Simulation summary

rhombohedral Al1 Ca1 Ga1 Ir1 (space group R3m), neutral missing gallium atom (VGa), relative to the pure elements, supercell of 52 atoms
functional: r²SCAN
E_f: 1.86 eV

cubic Mn1 Ni1 Sn1(110) (space group F4̄3m), 4.1 Å slab
functional: LDA
remark: doubtful
spin polarization near the Fermi level: -42.79 %

rhombohedral B2 O6 Sn1 Ti1 (space group R3̄)
functional: mBEEF
calculated largest energy gap near the Fermi level: 2.289 eV
calculated gap between the highest occupied and lowest unoccupied levels: 2.289 eV

tetragonal Ag9 Cu1 (space group P4/mmm)
functional: LDA
remark: doubtful: it includes the strain energy of another functional's geometry
formation energy from the elements: 0.04 eV atom⁻¹

hexagonal Cu6 Mg1 Zn6 (space group P6/mmm)
functional: r²SCAN
unit-cell edge length a: 4.923 Å
length of lattice vector c: 8.388 Å

rhombohedral Hf1 S3 Se3 Sn2 (space group R3), ultrathin sheet, layer count 1
functional: rVV10
remark: doubtful
IP: 6.12 eV

tetragonal ordered Hf₀.₅Ti₁.₅Mn(101) (space group P4/mmm), 8.6 Å slab
functional: r²SCAN
remark: doubtful
total magnetic moment per atom: 0.22 μB per atom

rhombohedral In3 Te8 Y3 Zr1 (space group R3̄m), substitutional arsenic impurity at the tellurium site (AsTe) (6-fold site), dopant: As, 6.25%
functional: HSE06
calculated gap between the highest occupied and lowest unoccupied levels: 0.000 eV

tetragonal ordered Cd₀.₂₅Hg₀.₅Zn₀.₂₅S(100) (space group I4̄2m), 11.5 Å slab
functional: PBEsol
conduction band minimum below the vacuum level: 5.41 eV

tetragonal Fe1 Nb1 Si2 Y2 (space group P4̄m2), substitutional ruthenium impurity at the iron site (RuFe), substitution level 1/4
functional: SevenNet-l3i5 (machine-learned potential)
substitution energy E_sub: -0.71 eV

monoclinic Sb1 Sc1 Se3 (space group P2₁/m)
functional: r2SCAN+D3(BJ)
calculated band gap: 0.80 eV

Pd12CuSb3 (space group P4/mmm), neutral Sb vacancy (site 1 of 2), 32-atom cell, from the pure elements
functional: r2SCAN+SOC
remark: doubtful: it includes the strain energy of another functional's geometry
E_f: 2.76 eV

trigonal C2 P2 Ti1 V3 (space group P3m1)
functional: rev-vdW-DF2
density of states N(E) averaged over approximately EF ± 0.4 eV: 0.404 states/eV per atom

TaFePt2 (space group I4/mmm), (100) surface, 5.7 Å film
functional: PBEsol
vacuum work function: 4.92 eV

Ca2Ni3CuSi2 (space group P3m1), (11-20) surface, 6.0 Å film
functional: PET-OMat-S (machine-learned potential)
surface formation energy: 1.29 J m-2

Zr4Ti3N7 (space group P-1), neutral Zr-on-Ti antisite (site 1 of 2), 28-atom cell, from the pure elements
functional: rMS-RPBEl
remark: doubtful: it includes the strain energy of another functional's geometry
E_f: 0.04 eV

Hf4CN (space group I41md), (110) surface, 10.7 Å film
functional: vdW-DF2
density of states N(E) averaged over approximately EF ± 0.2 eV: 0.694 states/eV per atom

orthorhombic Mo1 S2 Se2 Ta1 (space group Pmc2₁)
functional: PET-MAD-S 1.6 (machine-learned potential)
remark: doubtful: it includes the strain energy of another functional's geometry
formation energy from the elements: -0.98 eV atom⁻¹

monoclinic F8 Lu1 Sr1 Y1 (space group C2)
functional: TASK
effective mass of electrons: 2.95 m_0

hexagonal Mo1 S4 Ti1 (space group P6̄m2), substitutional niobium impurity at the titanium site (NbTi), dopant: Nb, 25%
functional: MS2
remark: doubtful: the average over energy may be far from the value at the Fermi level itself, and can even change the other way
density of states N(E) averaged over approximately EF ± 0.4 eV: 0.312 states/eV per atom

monoclinic C3 Hf4 O2 Zr2 (space group C2)
functional: r²SCAN
formation energy from the elements: -1.69 eV atom⁻¹

zinc-blende indium phosphide (space group F4̄3m), substitutional rhenium impurity at the indium site (ReIn), substitution level 1/16
functional: revTPSS
remark: doubtful: it includes the strain energy of another functional's geometry
substitution energy E_sub: 2.57 eV

trigonal Cl6 Mn2 Pb1(101̄1) (space group P3̄1m), 12.4 Å slab
functional: HSE06
calculated band gap: 4.10 eV

MnRhAs (space group P63mc)
functional: PBEsol
unit-cell edge length a: 4.026 Å
length of lattice vector c: 6.303 Å
mass per unit volume: 8.738 g/cm3
avg. NN distance rNN: 2.468 Å
minimum interatomic distance: 2.422 Å